| Crystal | Space group | Functional | Volume per atom [Å³ per atom] |
|---|---|---|---|
| tetragonal PbTiNb2Sr4O12 | P4/mmm | GGA-PBE | 14.5 |